Computed values

- Fe2RhCu (P4/mmm): r²SCAN iron site moment 3.14 μ_B, rhodium site moment 0.76 μ_B, copper site moment 0.14 μ_B